crystal	symmetry	theory	result
Fe₇Si₄O₁₆	P2₁/c, No. 14	r2SCAN+U	electrons per atom (filled shells, Fe 3d) 6.0; band centre from the valence band top (filled shells, Fe 3d) -4.35 eV; electrons per atom (filled shells, Si 3p) 0.9; band centre from the valence band top (filled shells, Si 3p) -6.06 eV; electrons per atom (filled shells, O 2p) 5.2; band centre from the valence band top (filled shells, O 2p) -4.59 eV
SrEuGeSe4	Ama2	r2SCAN+rVV10	electrons per atom (filled shells, Eu 5d) 1.3; electrons per atom (filled shells, Eu 4f) 7.0; band centre from the valence band top (filled shells, Eu 4f) -0.07 eV; electrons per atom (filled shells, Ge 4s) 1.3; band centre from the valence band top (filled shells, Ge 4s) -10.78 eV; electrons per atom (filled shells, Ge 4p) 2.2
C₁₂H₃₂CuF₂N₄O₄	P-1, No. 2	r2SCAN+rVV10	electrons per atom (filled shells, C 2p) 2.8; band centre from the valence band top (filled shells, C 2p) -5.87 eV; electrons per atom (filled shells, O 2p) 4.9; band centre from the valence band top (filled shells, O 2p) -4.71 eV; electrons per atom (filled shells, F 2p) 5.7; band centre from the valence band top (filled shells, F 2p) -3.50 eV
C₁₂H₁₂Cl₂N₂O₃	P-1, No. 2	r2SCAN+rVV10	electrons per atom (filled shells, N 2p) 3.2; band centre from the valence band top (filled shells, N 2p) -5.64 eV; electrons per atom (filled shells, Cl 3p) 5.1; band centre from the valence band top (filled shells, Cl 3p) -3.07 eV